DFT results

compound	space group	system	theory	result
magnesium oxide (MgO)	-	Cu_Mg, charge 0, spin 1/2, about D4h symmetry, nucleus: Mg with 6 O at 2.06 to 2.11 Å, 4.22 Å from the atom with the most spin, mean of 4 alike	HSE06	e²qQ/h for ²⁵Mg -1.87 MHz; quadrupole asymmetry parameter 0.14; Voronoi atomic spin population ρ 0.001 electrons
4H-silicon carbide	P6_3mc, No. 186	Mg_Si–C_Si, 4H polytype, charge -1, spin 1/2, on the quasi-cubic site of Si and the quasi-cubic site of Si, about C1 symmetry, nucleus: Mg with 4 C at 2.07 to 2.26 Å, part of the defect, 2.26 Å from the atom with the most spin	r2SCAN on HSE06 geometries	e²qQ/h for ²⁵Mg 17.5 MHz; Voronoi atomic spin population ρ 0.055 electrons